compound & symmetry & method & remark & E_form [eV atom⁻¹] & expt. \\
\hline
rhombohedral GeBiSbSe₄ & R3m & rev-vdW-DF2 & - & -0.3 & - \\
tetragonal ordered Cs₀.₅Li₀.₅Br₀.₂₅Cl₀.₇₅ & P4̄m2 & PBEsol & - & -1.9 & - \\
monoclinic ordered Hf₀.₅Zr₀.₅N & P2/m & PBE & doubtful: it includes the strain energy of another functional's geometry & -1.7 & - \\
monoclinic Ge₂BiSb₃Te₄Se₄ & Cm & PW91 & doubtful: it includes the strain energy of another functional's geometry & -0.1 & - \\
orthorhombic scandium indium oxide (ScInO₃) & Pna2₁ & MACE-MPA-0 (machine-learned potential) & - & -2.7 & - \\
monoclinic InGa₃Al₂P₂As₄ & Pm & PET-MAD-S 1.6 (machine-learned potential) & - & -0.5 & - \\
monoclinic As₂SeS₂ & Cm & PBE+D4 & - & -0.2 & - \\
monoclinic In₂AlPAs₂ & Cm & PET-MAD-S 1.6+D3(BJ) (machine-learned potential) & - & -0.4 & - \\
orthorhombic ruthenium iridium oxide (RuIr₃O₈) & Cmmm & SevenNet-l3i5 (machine-learned potential) & - & -0.8 & - \\
α-cristobalite SiO₂ & - & WC & doubtful: it includes the strain energy of another functional's geometry & -2.8 & formation enthalpy = -216.9 kcal/mol (α-cristobalite, 298 K) \\
rhombohedral LuTlAsCl & R3m & PBEsol+D3(BJ) & doubtful: it includes the strain energy of another functional's geometry & -1.2 & - \\
rock salt ThSb & - & r²SCAN & - & -1.1 & - \\